| Formula | Symmetry | System | Method | net spin magnetisation per cell [Bohr magnetons] |
|---|---|---|---|---|
| orthorhombic Zr2TiHfO8 | Fmm2 | Nb-for-Zr substitution (Nb_Zr), on 1 of 4 sublattice sites | DFT-PBE | 1 |